| Formula | Space group | Case | Method | Remark | Result |
|---|---|---|---|---|---|
| ordered Mg₀.₅Zn₀.₅Se | P-4m2, #115 | Mg-site Na, atomically ordered alloy | r2SCAN+rVV10 with HSE06 band edges + a polaron self-interaction correction | this method missed its lab check on levels | zero-phonon line for electron capture in charge state 0 2.20 eV; relaxation energy for electron capture in charge state 0 0.39 eV; mean energy of the phonons coupled to electron capture by a center of charge 0 25 meV; Huang–Rhys factor S (lower bound, electron capture, q = 0) 15.3; classical NMP barrier (e⁻ capture, initial charge state 0) 2.13 eV; luminescence band width at room temperature for capture of an electron by the defect with charge 0 0.35 eV |
| GaAl3P4 | P-43m | interstitial Pt, an ordered alloy | HSE06 hybrid DFT | a lower state may be missing; this method missed its lab check on levels | zero-phonon line for electron capture in charge state +1 1.82 eV; relaxation energy for electron capture in charge state +1 0.41 eV; photoluminescence peak energy for radiative recombination of a conduction-band electron with the defect in charge state +1 1.41 eV; luminescence band width at room temperature for capture of an electron by the defect with charge +1 0.36 eV |
| ordered Mg₀.₇₅Cd₀.₂₅Te | P-43m, #215 | Te-site Bi, atomically ordered alloy | DD-RSH-CAM | this method missed its lab check on levels | zero-phonon line for electron capture in charge state 0 1.93 eV; relaxation energy for electron capture in charge state 0 0.48 eV; mean energy of the phonons coupled to electron capture by a center of charge 0 25 meV; Huang–Rhys factor S (lower bound, electron capture, q = 0) 19.3; classical NMP barrier (e⁻ capture, initial charge state 0) 1.08 eV; photoluminescence peak energy for radiative recombination of a conduction-band electron with the defect in charge state 0 1.44 eV |